{"compound": "gas-phase dissociative electron attachment e⁻ + ZrCpBr3 → ZrBr3⁻ + Cp", "method": "r2SCAN-D4//ωB97X-D3(BJ)", "remark": "not checked against measurements; a ground state's spin is unsure", "thermochemical threshold energy at 0 K [eV]": 2.57}